DFT results

- V4PtAu5N2 [P-6m2]: r2SCAN cell volume per atom 13.8 Å^3/atom
- MgZr2N3 [Immm]: r²SCAN+rVV10 net spin moment 0.00 Bohr magnetons per atom
- Ir4Pt [R-3m]: time-dependent r²SCAN energy of the dominant peak in the electron energy-loss spectrum from time-dependent DFT 33.9 eV
- tristrontium tungstate [P2_1/c], temperature: 300: r²SCAN+U largest principal value of the r2SCAN+U BTE lattice thermal conductivity tensor at 300 K 1.96 W m⁻¹ K⁻¹, orientation-averaged κph at 300 K with all elements monoisotopic (Boltzmann transport, r2SCAN with a Hubbard U correction) 1.81 W m⁻¹ K⁻¹, 4-phonon to total scattering rate ratio τ_4ph⁻¹/τ_tot⁻¹ for heat-carrying modes (phonon BTE, r2SCAN+U, 300 K) 18.9 %, r2SCAN+U BTE phonon MFP at 50% thermal conductivity accumulation at 300 K 14.0 nm, κL along a at 300 K (BTE, r2SCAN+U) 1.73 W m⁻¹ K⁻¹, lattice contribution to the thermal conductivity along b at 300 K (Peierls–Boltzmann equation, r2SCAN with a Hubbard U correction) 1.75 W m⁻¹ K⁻¹
- Nb2MoTcB6 [Amm2]: r2SCAN enthalpy of formation -0.64 eV/atom
- YRuBeB [Pna2_1], temperature: 300: r2SCAN largest principal value of the r2SCAN BTE lattice thermal conductivity tensor at 300 K 20.48 W m⁻¹ K⁻¹, isotope-pure κph at T = 300 K, averaged over directions (BTE, r2SCAN) 20.93 W m⁻¹ K⁻¹, r2SCAN BTE 4ph share of heat-carrying phonon scattering at T = 300 K 6.4 %, phonon mean free path at which the normalized cumulative κL reaches 0.5 (BTE with r2SCAN, T = 300 K) 78.3 nm, lattice thermal conductivity along the a axis at 300 K from the Boltzmann transport equation with r2SCAN 20.48 W m⁻¹ K⁻¹, BTE-calculated b-direction phonon thermal conductivity κph at 300 K in r2SCAN 17.64 W m⁻¹ K⁻¹
- CuAu2TaSe4 [P-42m], temperature: 600, bands: hse06, carriers: electrons, doping: 19: strained cells' stresses (r²SCAN) longitudinal modulus CL as entered in AMSET 59 GPa
- AlIrSe3 [R-3]: HSE06 computed electronic band gap 1.77 eV
- CaInSn (0001) surface [P6_3/mmc]: PBEsol surface energy σ 0.64 J m⁻²
- AuAlSeS [R3m]: r2SCAN enthalpy of formation -0.72 eV/atom
- zinc-blende ruthenium carbide: HSE06 cell volume per atom 11.4 Å^3/atom
- AgAl [P-6m2]: r²SCAN+rVV10 density 6.90 g cm⁻³, formation energy ΔEcp relative to the most competing phases 23 meV atom⁻¹, crystal binding energy relative to isolated atoms 3.47 eV/atom, DOS(EF) 0.21 per eV per atom